Computed values

At the DFT-HSE06 level, a neutral Ti vacancy in Ti6Al2O (Fm-3m) (36-atom cell, from the pure elements) (remark: doubtful: it includes the strain energy of another functional's geometry) shows a formation energy E_f of 2.8 eV.
According to DFT-r2SCAN, a neutral vacancy on the indium sublattice (V_{In}) (next to 11 In and 1 Sr) in In8Sr (I4/mmm, No. 139) (indium-rich, 27 atoms/cell) has a formation energy E_f of 0.2 eV.
According to r2SCAN+D3(BJ), a neutral vacancy on the indium sublattice (V_{In}) (site 2 of 2) in Ga2In2S3Se (R3m, No. 160) (32-atom simulation cell, with respect to the elemental phases) has a formation energy E_f of 3.1 eV.
At the DFT-r2SCAN level, a neutral germanium-on-titanium antisite defect (Ge_{Ti}) in TiGe3O8 (P2/m, No. 10) (48-atom simulation cell, with respect to the elemental phases) shows a formation energy E_f of 4.7 eV.
According to DFT-PBEsol, a neutral Rh-on-Cu antisite (site 3 of 3) in RhCu5 (Cmmm) (36-atom cell, Cu-rich) has a formation energy E_f of 0.2 eV.
At the DFT-PBEsol level, a neutral vacancy on the oxygen sublattice (V_{O}) (next to 1 Cr and 2 Sc) in CrIrSc2O8 (Cmmm, No. 65) (24-atom simulation cell, with respect to the elemental phases) (remark: doubtful) shows a formation energy E_f of 2.1 eV.
According to mBEEF, a neutral vacancy on the magnesium sublattice (V_{Mg}) in Al2HfMg (P4/mmm, No. 123) (32-atom simulation cell, with respect to the elemental phases) (remark: doubtful: it includes the strain energy of another functional's geometry) has a formation energy E_f of 1.3 eV.
According to DFT-r2SCAN, a neutral hydrogen interstitial defect (H_{i}) in Al5InAs5Sb (Cm, No. 8) (36-atom simulation cell, with respect to the elemental phases) has a formation energy E_f of 1.5 eV.
At the r2SCAN+rVV10 level, a neutral Sc interstitial in Ba3Sc2WO9 (P-3m1) (30-atom cell, from the pure elements) shows a formation energy E_f of 3.5 eV.
At the r2SCAN+SOC level, a neutral vacancy on the zirconium sublattice (V_{Zr}) (3-fold site) in Zr3Hf2N4 (P-3m1, No. 164) (36-atom simulation cell, with respect to the elemental phases) (remark: doubtful: it includes the strain energy of another functional's geometry) shows a formation energy E_f of 3.5 eV.
At the DFT-PBEsol level, a neutral aluminum-on-hafnium antisite defect (Al_{Hf}) (6-fold site) in AlHf3N2 (P63/mmc, No. 194) (48-atom simulation cell, with respect to the elemental phases) shows a formation energy E_f of 2.7 eV.
At the SevenNet-l3i5 (machine-learned potential) level, a neutral iron-on-iridium antisite defect (Fe_{Ir}) in IrFe3 (Fm-3m, No. 225) (iridium-rich, 32 atoms/cell) shows a formation energy E_f of 0.5 eV.
At the DFT-HSE06 level, a neutral Mg-on-Ag antisite (8-fold site) in Mg3Ag4Al (R-3m) (32-atom cell, from the pure elements) (remark: doubtful: it includes the strain energy of another functional's geometry) shows a formation energy E_f of 0.7 eV.
According to DFT-PBEsol, a neutral nickel interstitial (Ni_{i}) in NiMg11Sr (P-1, No. 2) (26-atom simulation cell, with respect to the elemental phases) has a formation energy E_f of 0.1 eV.
According to DFT-HSE06, a neutral vacancy on the lead sublattice (V_{Pb}) in Pb2MgS3 (Immm, No. 71) (30-atom simulation cell, with respect to the elemental phases) (remark: doubtful: it includes the strain energy of another functional's geometry) has a formation energy E_f of 2.4 eV.
According to DFT-r2SCAN, a neutral O interstitial in Sn3GeO8 (Cm) (36-atom cell, from the pure elements) has a formation energy E_f of 1.5 eV.
According to MACE-MPA-0 (machine-learned potential), a neutral vacancy on the nitrogen sublattice (V_{N}) (next to 4 Hf and 2 Sc) in Hf3ScN2 (P-3m1, No. 164) (36-atom simulation cell, with respect to the elemental phases) has a formation energy E_f of 4.1 eV.
At the DFT-r2SCAN level, a neutral vacancy on the tellurium sublattice (V_{Te}) (site 2 of 2) in CrTiMn2Te6 (R3, No. 146) (30-atom simulation cell, with respect to the elemental phases) shows a formation energy E_f of 1.5 eV.
At the DFT-PBEsol level, a neutral vacancy on the sulfur sublattice (V_{S}) (next to 3 Sn) in Sn3HfS6Se2 (C2/m, No. 12) (24-atom simulation cell, with respect to the elemental phases) shows a formation energy E_f of 1.4 eV.
At the DFT (LDA) level, a neutral gallium-on-zirconium antisite defect (Ga_{Zr}) (15-fold site) in GaZr3O (Cmcm, No. 63) (30-atom simulation cell, with respect to the elemental phases) (remark: doubtful: it includes the strain energy of another functional's geometry) shows a formation energy E_f of 1.3 eV.
At the MACE-MPA-0 (machine-learned potential) level, a neutral Ru vacancy (site 1 of 2) in Ti6Ru7Al16 (Fm-3m) (29-atom cell, from the pure elements) shows a formation energy E_f of 1.8 eV.
At the DFT-r2SCAN level, a neutral Cd vacancy (site 1 of 6) in Cd2SeTe (Pmm2) (24-atom cell, from the pure elements) shows a formation energy E_f of 3.7 eV.
According to DFT-PBEsol, a neutral vacancy on the oxygen sublattice (V_{O}) (next to 1 In and 3 Rh) in Rh4InLiO8 (F-43m, No. 216) (28-atom simulation cell, with respect to the elemental phases) has a formation energy E_f of 2.3 eV.
According to DFT-PBEsol, a neutral lithium-on-niobium antisite defect (Li_{Nb}) (site 3 of 3) in Nb4LiO6 (Pmmm, No. 47) (33-atom simulation cell, with respect to the elemental phases) has a formation energy E_f of 1.4 eV.
According to DFT-PBEsol, a neutral vacancy on the nitrogen sublattice (V_{N}) (site 2 of 2) in In2Zr8C3N3 (P-3m1, No. 164) (48-atom simulation cell, with respect to the elemental phases) has a formation energy E_f of 4.3 eV.
At the rev-vdW-DF2 level, a neutral vacancy on the selenium sublattice (V_{Se}) (site 1 of 3) in ordered MoSe1.5Te0.5 (P3m1, No. 156) (24-atom simulation cell, with respect to the elemental phases) shows a formation energy E_f of 3.3 eV.
According to DFT (LDA), a neutral germanium-on-phosphorus antisite defect (Ge_{P}) in BaGeP2 (I-42d, No. 122) (32-atom simulation cell, with respect to the elemental phases) (remark: doubtful: it includes the strain energy of another functional's geometry) has a formation energy E_f of 1.1 eV.
At the AM05 level, a neutral tin interstitial (Sn_{i}) in Sn2NaKCl6 (R3, No. 146) (30-atom simulation cell, with respect to the elemental phases) (remark: doubtful: it includes the strain energy of another functional's geometry) shows a formation energy E_f of 1.6 eV.
At the PET-OMat-S (machine-learned potential) level, a neutral P-on-As antisite in Ga4P3As (P2221) (32-atom cell, from the pure elements) shows a formation energy E_f of -0.2 eV.
According to DFT-PBEsol, a neutral hydrogen interstitial defect (H_{i}) in In2Sc3YN6 (P-3m1, No. 164) (36-atom simulation cell, with respect to the elemental phases) has a formation energy E_f of 1.1 eV.
According to BEEF-vdW, a neutral ruthenium-on-tantalum antisite defect (Ru_{Ta}) in PdPtRuTa (Pmmm, No. 47) (32-atom simulation cell, with respect to the elemental phases) (remark: doubtful: it includes the strain energy of another functional's geometry) has a formation energy E_f of 3.1 eV.
According to DFT-r2SCAN, a neutral vacancy on the selenium sublattice (V_{Se}) (next to 1 Mo and 2 Ti) in a sheet of MoZrTi2Se8 (24-atom simulation cell, with respect to the elemental phases) has a formation energy E_f of 1.5 eV.